Simulation summary

* wurtzite-stannite Cu2CdGeSe4: PET-OMat-S (machine-learned potential) E_f -0.34 eV per atom
* MgSc3N (space group P1), neutral Sc vacancy (site 3 of 6), 30-atom cell: LDA electronic density of states near the Fermi level (within about 0.4 eV) 1.026 states/eV per atom
* Ba1 Mg1 O2 (001) (space group Pnma, no. 62), 6.0 Å thick layer: HISS+SOC theoretical bandgap energy 4.62 eV
* MoN (space group P3m1), Cd substituting for Mo, 1 in 18: GAM (remark: doubtful: it includes the strain energy of another functional's geometry) substitution energy E_sub 1.63 eV
* O2 Ti5 (001) (space group C2/c, no. 15), 8.0 Å thick layer: LDA electronic density of states near the Fermi level (within about 0.2 eV) 0.923 states/eV per atom
* Al3 Ba2 Pt2 (space group C2/m, no. 12): PET-MAD-S 1.6 (machine-learned potential) bulk modulus B0 62 GPa
* Al2 N1 P1 (11-20) (space group R3m, no. 160), 3.5 Å thick layer: PBEsol E_vac − E_CBM 3.27 eV
* As2 In3 Sb1 (space group Pmm2, no. 25), neutral antimony-on-indium antisite (Sb_In) (site 3 of 4), 24-atom supercell: rev-vdW-DF2 theoretical energy gap between occupied and unoccupied states 0.000 eV
* Ca2 Pt3 Rh1 (space group R-3m, no. 166), gold on the platinum site (Au_Pt), substituted fraction x = 1/12: WC electronic density of states near the Fermi level (within about 0.4 eV) 0.563 states/eV per atom
* In3 Se8 Sn3 (space group R-3m, no. 166), chlorine on the selenium site (Cl_Se) (next to 1 In and 3 Sn), substituted fraction x = 1/16: HSE06 electronic density of states near the Fermi level (within about 0.4 eV) 0.223 states/eV per atom
* Al1 Cr1 F6 (space group R-3, no. 148), neutral aluminum vacancy (V_Al), 32-atom supercell: optB88-vdW net magnetic moment of the simulation cell (spin only) 9 μ_B, largest atomic spin magnetic moment 2.708 μ_B
* Ca1 Sb1 Sr1 (space group I4/mmm, no. 139), silicon on the antimony site (Si_Sb), substituted fraction x = 1/10: vdW-DF-cx net magnetic moment of the simulation cell (spin only) 1 μ_B, largest atomic spin magnetic moment 0.025 μ_B
* Hf1 O4 W1 (110) (space group I4_1md, no. 109), 4.8 Å thick layer: HSE06 theoretical bandgap energy 1.15 eV
* S4 Sn1 Tl2 Zn1 (space group C2, no. 5): DD-RSH-CAM theoretical bandgap energy 2.96 eV
* Mo1 Nb1 W4 (100) (space group C2/m, no. 12), 15.5 Å thick layer: LDA WF 4.54 eV
* Ag1 Ge1 Ni1 Sr1 (100) (space group P4/nmm, no. 129), 7.9 Å thick layer: LDA (remark: doubtful: it includes the strain energy of another functional's geometry) surface energy γ 0.92 J m⁻²